Simulation summary

- amorphous form of InGaZnO4, O atom (bonded to 4 Zn; 2.17 Å from the defect) at interstitial H (charge -1; as a hydroxyl; nearest metals Zn at 2.3 Å, In at 2.4 Å, Zn at 2.4 Å, Zn at 2.5 Å and Zn at 2.8 Å): r2SCAN (remark: not checked against measurements; a learned potential made the glass; it may ionize in a larger cell; metals trap two of the electrons, and in HSE06 such forms are almost never as stable as charge +1; includes a lasting rearrangement of the glass; without the cell's charged background, about 0.2 eV higher per unit of positive charge; with the core hole its sign may differ) initial-state O 1s binding-energy shift (relative to its element's mean in the defect-free film) 0.37 eV, initial-state O 1s binding-energy shift (relative to the same atom without the defect) 0.23 eV